Simulation summary

Ni2PdCuIn2 in P-6m2
functional: DFT-LDA
atomic volume: 14 Å3/atom

Cr2GaN in R3m, no. 160
functional: r²SCAN
atomic volume: 12 Å3/atom

Nb3W in Immm, no. 71
functional: r²SCAN
atomic volume: 17 Å3/atom

F6HgNi in R-3, no. 148
functional: WC
atomic volume: 12 Å3/atom